Crystal & Symmetry & Theory & Net magnetic moment [μB/atom] \\
\hline
NiPbF6 & R-3 & DFT-HSE06 & 0.25 \\